Computed values

With HSE, we obtain for Pb4Hg2Se5Te (P-3m1, #164) (remark: without LO-TO splitting) a highest-frequency Γ mode without LO–TO splitting of 152 1/cm.